Compound & Symmetry & System & Theory & Remark & Result \\
\hline
NbNiP & Pnma, no. 62 & - & DFT-r2SCAN & - & mean interband ε2 from 800 to 2500 nm 41 \\
NaBa2ReN4 & P21/m, no. 11 & - & DFT-r2SCAN & - & electron density of states mass 0.97 m_e; effective density of conduction states at 300 K 2.4e+19 per cm³; distance to the next conduction band 0.63 eV; hole mass 6.5 m_e; hole density of states mass 13 m_e; effective density of valence states at 300 K 1.2e+21 per cm³ \\
Cs4HoY3Se8 & R-3m, no. 166 & - & DFT-HSE06 & 4f levels left out & computed band gap 2.61 eV \\
LaYAl2 & Imm2, no. 44 & - & DFT-r2SCAN & - & unscreened plasma energy of free electrons 3.41 eV; least unscreened plasma energy over polarisations 3.22 eV; lowest plasmon 12.73 eV; plasmonic quality −ε1/ε2 at 633 nm 0.09; sunlight absorbed by an opaque piece 41 %; daylight through a 10 nm film 20 % \\
Ni7Sn2SiP2 & I4/mmm, no. 139 & - & DFT-r2SCAN & - & states at the Fermi level per eV per atom of its element (Ni 3d) 0.28; states at the Fermi level per eV per atom of its element (Sn 5s) 0.071; states at the Fermi level per eV per atom of its element (Sn 5p) 0.23; states at the Fermi level per eV per atom of its element (Si 3p) 0.17; states at the Fermi level per eV per atom of its element (P 3p) 0.24 \\
Y3Au4In2 & Amm2 & - & DFT-r2SCAN & - & formation energy -0.87 eV per atom \\
Cs2Ac2US6 & C2/m, no. 12 & - & r²SCAN+rVV10 & - & effective density of valence states at 300 K 5e+20 per cm³; distance to the next valence band of its spin 0.08 eV; distance to the valence top of the other spin 1.50 eV \\
ZnPuF6 & Fm-3m & - & DFT-r2SCAN & - & electron density of states mass 14 m_e; effective density of conduction states at 300 K 1.3e+21 per cm³; distance to the next conduction band of its spin 0.00 eV; hole density of states mass 38 m_e; effective density of valence states at 300 K 5.9e+21 per cm³; distance to the next valence band of its spin 0.24 eV \\
ZnInF5 & C2/c, no. 15 & - & DFT-r2SCAN & - & elastic constant (C11) 186 GPa; elastic constant (C12) 47.7 GPa; elastic constant (C13) 67.7 GPa; elastic constant (C22) 164 GPa; elastic constant (C23) 88.6 GPa; elastic constant (C33) 146 GPa \\
FePa6Cl15 & I4/mmm, no. 139 & - & r²SCAN+U+rVV10 & - & largest spin moment within a sphere 1.65 μB \\
YPdAuSn & F-43m, no. 216 & - & DFT-r2SCAN & - & plasma frequency 5.48 eV; rms Fermi velocity 8.25 ×10⁵ m/s; resistivity times mean free path 14.2 ×10⁻¹⁶ Ω m² \\
BaLaSb2Te6 & P21/c & 121Sb Mössbauer spectrum & r²SCAN+rVV10 & - & mean isomer shift against InSb -5.74 mm/s \\
Cs2Pd3ScF12 & R-3m, no. 166 & - & DFT-r2SCAN & - & magnetic moment 0.00 μB per atom \\
BaSr(SO4)2 & P-3m1, no. 164 & - & r²SCAN shifted to the HSE06 gap & - & refractive index at 589 nm (across c) 1.56; refractive index at 589 nm (along c) 1.58 \\
La4CoGe & C2/c, no. 15 & - & DFT-r2SCAN & - & site moments (Co) 0.73 μB \\
Ba2OS & Pnma, no. 62 & - & r²SCAN+rVV10 shifted to the HSE06 gap & - & onset of direct absorption at 1 per μm 3.54 eV; computed onset above band gap 0.25 eV; onset of direct absorption at 10 per μm 3.97 eV; direct absorption at 589 nm 0.00 per μm; efficiency of an ideal solar cell 0.5 μm thick by direct absorption 1.2 % \\